Sr7MgSi4 (strontium magnesium silicide) (P-43m) by PET-OMat-S (machine-learned potential) (remark: doubtful: the cell and its end members may not have kept one structure) → mixing enthalpy with respect to Fm-3m Mg2Si and Fm-3m Sr2Si 41.90 meV/atom